According to r²SCAN, an O atom (bonded to 1 In, 1 Ga and 1 Zn; 3.18 Å from the defect) at an O vacancy (charge 0; the missing O was bonded to 1 Ga and 2 Zn; nearest metals Ga at 1.4 Å, Zn at 1.6 Å, Zn at 2.4 Å, Zn at 3.2 Å and In at 3.5 Å) in amorphous InGaZnO4 with a low mass density of 5.24 g cm⁻³ (remark: such values missed their lab check; a learned potential made the glass) has a ¹⁷O quadrupole coupling constant (C_Q) of 5.19 MHz and a η (EFG) of 0.27.